silver subfluoride (Ag2F) (P-3m1, #164), under uniaxial strain of +2% in the [1-100] direction / DFT-PBE / density of states within about 0.2 eV of the Fermi energy 0.122 states/eV per atom
BV2 (P-3m1), on the lattice of CV2 / DFT (LDA) / density of states within about 0.2 eV of the Fermi energy 0.657 states/eV per atom / Fermi-surface average of vF 3.477 10⁵ m/s
C6 Y1 (Pm-3m, #221) / DFT-r2SCAN / density of states within about 0.2 eV of the Fermi energy 0.290 states/eV per atom
Cu (Fm-3m), +3% uniaxial strain along [111] / DFT-PBEsol / density of states within about 0.2 eV of the Fermi energy 0.300 states/eV per atom / Fermi-surface average of vF 10.83 10⁵ m/s / Drude ħω_p (rms average over x, y and z) 9.002 eV / unscreened plasma energy in the basal plane 9.019 eV / intraband plasma frequency ωp (E ∥ c) 8.969 eV / mean ρ0 × λ over crystal directions 6.607 10⁻¹⁶ Ω m²; vs expt.: unstrained Cu (Fm-3m): plasma energy 8.76 eV (Drude fit to optical data), plasma energy 9.3 eV (bulk, Drude parameter), plasma energy 9.04 eV (unscreened Drude value)
Ga2 Lu1 Ni2 (I4/mmm, #139) / DFT-PBEsol / density of states within about 0.2 eV of the Fermi energy 0.742 states/eV per atom
B2 MgPd, under biaxial strain of +1% in the (001) plane / MS2 / density of states within about 0.2 eV of the Fermi energy 0.358 states/eV per atom / average of the two in-plane principal stresses (tension taken as positive) -1.818 GPa
nickeline (NiAs), under biaxial strain of -1% in the (0001) plane / revPBE / density of states within about 0.2 eV of the Fermi energy 0.607 states/eV per atom / strain energy Es 1.683 meV/atom / average of the two in-plane principal stresses (tension taken as positive) -1.927 GPa
N4 Nb1 Ti3 (P4/mmm, #123) / DFT-PBEsol / density of states within about 0.2 eV of the Fermi energy 0.406 states/eV per atom / isotropic shear modulus μ (Hill approximation) 185.2 GPa / VRH Young's modulus 463.1 GPa / second-order elastic constant C11 536.9 GPa / second-order elastic constant C12 265.9 GPa / second-order elastic constant C13 123.0 GPa